First-principles data

Crystal; Symmetry; Theory; Average DOS within approximately ±0.2 eV of the Fermi level [states/eV per atom]; Mean Fermi speed [10⁵ m/s]; GH [GPa]; VRH Young's modulus [GPa]; Single-crystal elastic constant C11 [GPa]; Single-crystal elastic constant C12 [GPa]
Zn2ZrSb; I-4m2, #119; PBEsol; 0.374; 5.104; 67.12; 166.1; 162.4; 96.86